Simulation summary

## rhombohedral Bi4Se3(0001)/cubic TiN(100) interface
r2SCAN+rVV10 results
work of separation per unit area: 0.653 J/m²
minimum interfacial distance: 2.86 angstrom
contact potential difference Φ(Bi4Se3) − Φ(TiN): 1.83 eV

## cubic PrH2(110)/trigonal HfS2(0001) interface
r2SCAN+rVV10 results
remark: this method failed a lab check: work of separation
work of separation per unit area: 1.17 J/m²

## P63/mmc Tl(10-10) on I4/mcm Ta5Si3(211)
r2SCAN+rVV10 results
work of separation per unit area: 1.87 J/m²
minimum interfacial distance: 2.76 angstrom
contact potential difference Φ(Tl) − Φ(Ta5Si3): -0.792 eV

## cubic CaSe(100)/cubic HfO2(111) interface
r2SCAN+rVV10 results
work of separation per unit area: 0.682 J/m²
minimum interfacial distance: 2.37 angstrom
potential step due to the interface dipole: -0.440 eV